Calculated properties

Compound; Space group; Case; Functional; Volume [Å³/atom]
Ba1.5Sr1.5V2O8; #166; random alloy; DFT (r2SCAN); 15.0